crystal	symmetry	theory	result
CaTaNbIr₂	I-4m2	r²SCAN	ε″ (interband, 0.5 eV) 25; ε″ (interband, 0.75 eV) 37; ε″ (interband, 1 eV) 40; ε″ (interband, 1.25 eV) 19; ε″ (interband, 1.5 eV) 14; ε″ (interband, 2 eV) 13
Rb6NpO6	R-3	r²SCAN	first-neighbor distance r(Np–O) 2.10 Å; first-neighbor distance r(Rb–O) 2.73 Å
TiSb	P213	r²SCAN	modulus of the antimony nuclear quadrupole coupling e²Qq/h 107 MHz; Sb NQR frequency ν_NQR (highest line) 32.0 MHz
FrAsBrF₃	C2/m	r²SCAN	convex hull distance ΔE_hull 0.0 meV/atom; calculated density 4.88 g/cm³; formation energy per atom including spin-orbit coupling -2.210 eV/atom
Cu₃MgFe₄O₁₂	Im-3	r2SCAN+U	atomic volume 9.8 Å3/atom
La₂AgAu	P2₁/m	r²SCAN	⟨q_Bader⟩(La) 1.38 e; ⟨q_Bader⟩(Ag) -1.18 e; ⟨q_Bader⟩(Au) -1.57 e
LaY₃Te₄	Cmmm	r2SCAN+rVV10	optical dielectric constant (real part, 633 nm) -1.9; ε″(633 nm) 3.4
La₄CoIr	Cmmm	r²SCAN	DOS at the Fermi level (SOC included) 0.74 per eV per atom; E_coh with spin-orbit coupling 4.71 eV/atom